DFT results

| compound | symmetry | case | theory | remark | result |
|---|---|---|---|---|---|
| IrCo₂Si₃ | P4/mmm, #123 | with the lattice vectors of Ru₂IrSi₃ | r2SCAN | - | density of states within about 0.2 eV of the Fermi energy 0.281 states/eV per atom; spin polarisation in the vicinity of the Fermi level 55.85 %; maximum spin magnetic moment on a single atom 1.180 μ_B |
| Nb3TiCN3 | P4mm | - | BEEF-vdW | - | density of states within about 0.2 eV of the Fermi energy 0.461 states/eV per atom |
| Al₂La₂S | R3̄m, #166 | - | mBEEF | - | density of states within about 0.2 eV of the Fermi energy 0.395 states/eV per atom |
| MgZr₄Sc | Cmmm, #65 | - | PBEsol | - | density of states within about 0.2 eV of the Fermi energy 1.298 states/eV per atom |
| ZnPtAuHf | F4̄3m, #216 | - | LDA | - | density of states within about 0.2 eV of the Fermi energy 0.470 states/eV per atom; avg. Fermi velocity v_F 6.859 10⁵ m/s |
| MoTiGe₂ | Imm2, #44 | - | HSE06 | - | density of states within about 0.2 eV of the Fermi energy 0.452 states/eV per atom; avg. Fermi velocity v_F 5.120 10⁵ m/s |
| L1₁-ordered CuPt | - | - | LDA | - | density of states within about 0.2 eV of the Fermi energy 0.436 states/eV per atom; avg. Fermi velocity v_F 7.250 10⁵ m/s |
| BaCoNiAs2 | I-4m2 | - | PBEsol | - | density of states within about 0.2 eV of the Fermi energy 0.946 states/eV per atom; spin polarisation in the vicinity of the Fermi level -16.08 %; G_H 30.26 GPa; Hill-averaged Young's modulus 80.10 GPa; second-order elastic constant C11 133.8 GPa; second-order elastic constant C12 22.37 GPa |
| copper germanium telluride | Imm2, #44 | under biaxial strain of +1% in the (010) plane | HSE06 | - | density of states within about 0.2 eV of the Fermi energy 0.072 states/eV per atom; E(ε) − E(0) 1.779 meV per atom; half-trace of the in-plane stress tensor (compression negative) 1.025 GPa |
| AuBaO₂ | P6₃/mmc, #194 | +2.25% [0001]/[112̄0] shear strain | MVS | - | density of states within about 0.2 eV of the Fermi energy 1.573 states/eV per atom |
| Cu2PS4 | I-42m | +2.4% biaxial strain in the (001) plane, other dimensions held | PBEsol | - | density of states within about 0.2 eV of the Fermi energy 0.940 states/eV per atom; E(ε) − E(0) 5.892 meV per atom; half-trace of the in-plane stress tensor (compression negative) 1.935 GPa |
| ZnNiZr₂ | P4/mmm, #123 | - | HSE06 | - | density of states within about 0.2 eV of the Fermi energy 0.877 states/eV per atom; avg. Fermi velocity v_F 3.169 10⁵ m/s |
| In₂Pd₃Sc₂ | R3̄m, #166 | - | optB88-vdW | - | density of states within about 0.2 eV of the Fermi energy 0.441 states/eV per atom |
| La3AuGa2 | P4/mmm | - | HSE06 | doubtful | density of states within about 0.2 eV of the Fermi energy 0.696 states/eV per atom |
| CaRuAl2 | P4/mmm | on the lattice of CaRuGa2 | PBEsol | - | density of states within about 0.2 eV of the Fermi energy 0.365 states/eV per atom; avg. Fermi velocity v_F 4.516 10⁵ m/s; direction-averaged ω_p 3.882 eV; ab-plane unscreened plasma frequency 4.103 eV; ħω_p,c 3.395 eV; product of resistivity and electron mean free path, averaged over directions 17.33 10⁻¹⁶ Ω m² |
| Al₃BN₂As₂ | Cm, #8 | - | LDA | - | density of states within about 0.2 eV of the Fermi energy 0.054 states/eV per atom |